Computed values

formula  symmetry  functional  remark  net moment [μB per atom]
HgZnSeS  R3m  HSE06+D3  -  0.00
tetragonal Pd5AuSn2  P4/mmm  r2SCAN  -  0.00
tetragonal Ag16FeAl7B8O32  I-4  r2SCAN  the magnetic order is undecided  0.08
monoclinic Pt2Si3  P2_1/c  r2SCAN  -  0.00
monoclinic MgMnCr5Te8  C2/m  r2SCAN  -  1.53
tetragonal TiVN  P4/nmm  r2SCAN  -  0.00
orthorhombic ordered ThGe0.5Si1.5  Imm2  HSE06  -  0.00
trigonal Ta6V13WS38  P-3  r2SCAN  -  0.27
Ag2CuGaS4  I-42m  r2SCAN  -  0.00
hexagonal Rb5AgP2  P6_3/mmc  r2SCAN  -  0.00
cubic Na2HgCl4  Fd-3m  r²SCAN+rVV10  -  0.00
tetragonal NbAlSb  P4/nmm  r2SCAN  -  0.00